Calculated properties

* gaseous ZrO(OH), name: hydroxooxozirconium: G0W0@ωB97X-D3(BJ)//ωB97X-D3(BJ) (remark: not checked against measurements) ionisation energy of occupied level 7, counted from the highest, degenerate levels grouped 25.7 eV, ionisation energy of occupied level 8, counted from the highest, degenerate levels grouped 30.0 eV, ionisation energy of occupied level 9, counted from the highest, degenerate levels grouped 37.5 eV, ionisation energy of occupied level 10, counted from the highest, degenerate levels grouped 38.0 eV
* gaseous BH(OiPr), name: hydrido(isopropoxo)boron: G0W0@ωB97X-D3(BJ)//ωB97X-D3(BJ) (remark: not checked against measurements) ionisation energy of occupied level 7, counted from the highest, degenerate levels grouped 14.3 eV, ionisation energy of occupied level 8, counted from the highest, degenerate levels grouped 14.4 eV, ionisation energy of occupied level 9, counted from the highest, degenerate levels grouped 14.7 eV, ionisation energy of occupied level 10, counted from the highest, degenerate levels grouped 15.1 eV, ionisation energy of occupied level 11, counted from the highest, degenerate levels grouped 15.5 eV, ionisation energy of occupied level 12, counted from the highest, degenerate levels grouped 16.1 eV